bcc tantalum by DFT-PBEsol => ν_VRH 0.357, longitudinal wave speed cL in a polycrystal 4.169 km/s, transverse sound velocity vt of the polycrystalline aggregate 1.966 km/s, ΘD (elastic) 253.0 K; vs experimental value: Poisson's ratio = 0.342 (bcc, 298 K), longitudinal speed of sound = 4100 m/s (bcc), transverse speed of sound = 2036 m/s (293 K), Debye temperature = 230 K (calorimetric, low temperature)
K₆MnCl₈ in Fm-3m by PET-OMat-S (machine-learned potential) => ν_VRH 0.268, longitudinal wave speed cL in a polycrystal 3.796 km/s, transverse sound velocity vt of the polycrystalline aggregate 2.136 km/s, ΘD (elastic) 220.8 K
FePt₂Ni in Pmmm by DFT-PBEsol => ν_VRH 0.309, longitudinal wave speed cL in a polycrystal 4.876 km/s, transverse sound velocity vt of the polycrystalline aggregate 2.566 km/s, ΘD (elastic) 362.2 K
rock salt sodium chloride in Fm-3m by DFT-PBEsol => ν_VRH 0.254, longitudinal wave speed cL in a polycrystal 4.581 km/s, transverse sound velocity vt of the polycrystalline aggregate 2.631 km/s, ΘD (elastic) 310.2 K; vs experimental value: Poisson's ratio = 0.25 (cubic, polycrystal, 293 K), longitudinal speed of sound = 4780 m/s, transverse speed of sound = 2.58 km/s (298 K, isotropic medium value), Debye temperature = 281 K (298 K, calorimetric, room temperature fit)